{"compound": "spinel CdIn2O4", "space_group": "Fd-3m", "system": "Ti substituting for In, 1 in 8", "method": "PET-OMat-S (machine-learned potential)", "substitution energy [eV]": -3.35}
{"compound": "ordered Si0.5Ge0.5", "space_group": "#166", "system": "antimony substituting for germanium, site fraction 1/14", "method": "GFN1-xTB (tight binding)", "calculated energy gap between occupied and unoccupied states [eV]": 0.000}
{"compound": "ordered Sn1.5Si5.5C", "space_group": "#8", "method": "optB88-vdW", "N(E) within ~0.4 eV of EF [states/eV per atom]": 0.190}
{"compound": "Mg3ZnO4", "space_group": "Pm-3m", "system": "In substituting for Zn, 1 in 4", "method": "PBE", "remark": "doubtful", "substitution energy [eV]": 2.16}
{"compound": "bcc Fe", "space_group": "Im-3m", "system": "(001) surface, 4.3 Å film", "method": "PBEsol", "work function Φ [eV]": 3.94, "measured": "work function 4.4 eV ((001) face, approximate value)"}
{"compound": "(11-20) RhCo surface", "space_group": "#166", "system": "5.2 Å slab", "method": "PBE", "N(E) within ~0.2 eV of EF [states/eV per atom]": 1.278, "spin polarisation near the Fermi level [%]": -36.57, "maximum site-projected spin moment [μ_B]": 2.068}
{"compound": "MoGaSi", "space_group": "P3212", "system": "(0001) surface, 11.0 Å film", "method": "RPBE", "remark": "doubtful: it includes the strain energy of another functional's geometry", "specific surface energy [J m-2]": 1.78}
{"compound": "rock-salt lead sulfide", "system": "neutral lead vacancy, Pb-rich environment, 32 atoms per supercell", "method": "PBEsol", "remark": "doubtful", "E_form [eV]": 2.38}
{"compound": "FeCoAs2", "space_group": "Pmn21", "system": "(010) surface, 10.4 Å film", "method": "PBEsol", "remark": "doubtful", "specific surface energy [J m-2]": 2.48}
{"compound": "SiC (silicon carbide)", "space_group": "#156", "method": "PBEsol", "calculated lowest direct band-gap energy E_dir [eV]": 2.134, "measured": "SiC (cubic, F-43m): smallest direct gap 6.0 eV (300 K)"}
{"compound": "ThSc3As4", "space_group": "#221", "method": "PET-MAD-S 1.6 (machine-learned potential)", "Voigt–Reuss–Hill shear modulus [GPa]": 59.59, "Hill-averaged Young's modulus [GPa]": 147.8, "maximum phonon frequency at Γ (simulation cell) [cm-1]": 241.9, "mixing energy relative to ThAs and ScAs in the Fm-3m structure [meV per atom]": 87.91, "νH": 0.240, "polycrystalline P-wave velocity [km s⁻¹]": 5.381}
{"compound": "(11-20) ordered Zn0.5Hg0.5Se0.5Te0.5 surface", "space_group": "#160", "system": "8.8 Å slab", "method": "PBE", "nearest-neighbor distance averaged over all atoms [Å]": 2.576, "film thickness t from the outermost nuclear positions [Å]": 7.641, "closest atom–atom distance [Å]": 2.453}
{"compound": "(110) rock-salt indium monoselenide surface", "system": "4.2 Å slab", "method": "PBE", "specific surface energy [J m-2]": 0.24}
{"compound": "Na4BaS2I2", "space_group": "#123", "method": "PET-OMat-S (machine-learned potential)", "bulk modulus B0 [GPa]": 18}
{"compound": "(010) TaTiO4 surface", "space_group": "#65", "system": "10.2 Å slab", "method": "PBE", "N(E) within ~0.2 eV of EF [states/eV per atom]": 0.432, "spin polarisation near the Fermi level [%]": 78.87, "maximum site-projected spin moment [μ_B]": 0.437}
{"compound": "(010) TaNbWC3 surface", "space_group": "#44", "system": "4.4 Å slab", "method": "PBE", "nearest-neighbor distance averaged over all atoms [Å]": 2.134, "film thickness t from the outermost nuclear positions [Å]": 2.346, "closest atom–atom distance [Å]": 2.035}
{"compound": "YAuGe", "space_group": "#36", "system": "hafnium substituting for yttrium, site fraction 1/8", "method": "PET-OMat-S (machine-learned potential)", "substitution energy [eV]": 1.68}
{"compound": "ZnSe", "space_group": "I-4m2", "method": "r2SCAN", "a [Å]": 4.007, "cell parameter along the c axis [Å]": 5.661, "density [g/cm³]": 5.274, "nearest-neighbor distance averaged over all atoms [Å]": 2.453, "average distance d_avg from Se to the 4 nearest atoms [Å]": 2.453, "measured": "ZnSe (F-43m): density 5.27 g/cm³ (300 K)"}
{"compound": "GeBi2Se2Te2", "space_group": "#160", "system": "sheet, 1-layer slab", "method": "LDA", "remark": "doubtful: the gap is so narrow that the bands may be crossed or inverted", "calculated lowest direct band-gap energy E_dir [eV]": 0.398}
{"compound": "KLuS2 (potassium lutetium sulfide)", "space_group": "#12", "system": "bismuth substituting for sulfur, (10-10)-oriented, in-plane biaxial strain of -1.5%, 1 of 18 sites doped", "method": "r2SCAN0", "calculated energy gap between occupied and unoccupied states [eV]": 1.625, "net spin magnetic moment per cell [μ_B]": 1, "maximum site-projected spin moment [μ_B]": 0.331}
{"compound": "KNaSe", "space_group": "#216", "system": "strontium substituting for potassium, doped with 12.5% strontium", "method": "PBE", "calculated largest gap near EF [eV]": 1.765, "calculated energy gap between occupied and unoccupied states [eV]": 0.000}
{"compound": "(100) AgCuAl2 surface", "space_group": "#44", "system": "7.3 Å slab", "method": "r2SCAN", "work function Φ [eV]": 4.27}
{"compound": "(001) C54 titanium disilicide surface", "space_group": "#70", "system": "4.3 Å slab", "method": "PBEsol", "N(E) within ~0.2 eV of EF [states/eV per atom]": 0.774}
{"compound": "Mg2PbO4", "space_group": "#227", "method": "SevenNet-l3i5 (machine-learned potential)", "polycrystalline P-wave velocity [km s⁻¹]": 5.253, "polycrystalline transverse sound velocity [km s⁻¹]": 2.724, "Debye temperature ΘD from the average sound velocity [K]": 391.6}
{"compound": "ordered GaTe0.5Se0.25S0.25", "space_group": "#6", "method": "PET-OMAD-S+D3(BJ) (machine-learned potential)", "V/N [Å3/atom]": 24.8}
{"compound": "CaGaN", "space_group": "P4/nmm", "system": "(100) surface, 7.1 Å film", "method": "PBEsol", "N(E) within ~0.2 eV of EF [states/eV per atom]": 0.321}
{"compound": "Ge2SnN4", "space_group": "#160", "method": "PBEsol", "Debye temperature ΘD from the average sound velocity [K]": 633.2}
{"compound": "CoFe", "system": "(010) film, thickness ≈ 8 Å, indexed as {110} in the underlying cubic cell, Mn substituted for the outermost Fe", "method": "PBEsol", "N(E) within ~0.2 eV of EF [states/eV per atom]": 0.955, "spin polarisation near the Fermi level [%]": -33.13, "maximum site-projected spin moment [μ_B]": 3.095}
{"compound": "BiSbSeTe2", "space_group": "#160", "system": "sheet, 1-layer slab", "method": "PBE+D3(BJ)", "remark": "doubtful", "ionisation energy [eV]": 5.06}
{"compound": "SnPtS2Se2", "space_group": "#6", "system": "sheet, 2 ML", "method": "PET-OMat-S+D3(BJ) (machine-learned potential)", "energy of cleavage [J m-2]": 0.50}
{"compound": "(100) Ge2Si surface", "space_group": "#74", "system": "4.0 Å slab, dangling bonds saturated with H", "method": "PBEsol", "CBM depth below vacuum [eV]": 2.90}
{"compound": "Zr3Si5C8", "space_group": "P-4", "system": "Sb substituting for Si (site 4 of 4), 1 in 10", "method": "PBE", "remark": "doubtful: it includes the strain energy of another functional's geometry", "substitution energy [eV]": 2.75}